| crystal | space group | system | functional | Seebeck coefficient α for a doping density of 1e+18/cm³ at 900 K [μV K⁻¹] | Seebeck coefficient α for a doping density of 1e+19/cm³ at 900 K [μV K⁻¹] | Seebeck coefficient α for a doping density of 1e+20/cm³ at 900 K [μV K⁻¹] | Seebeck coefficient α for a doping density of 1e+21/cm³ at 900 K [μV K⁻¹] |
|---|---|---|---|---|---|---|---|
| Ba4As2S | I-42d, #122 | holes in the valence band | HSE06 + spin-orbit coupling | 699 | 501 | 304 | 114 |
| Pb2C2O4Cl2 | C2/m, #12 | conduction-band electrons | HSE06 + spin-orbit coupling | -766 | -568 | -370 | -172 |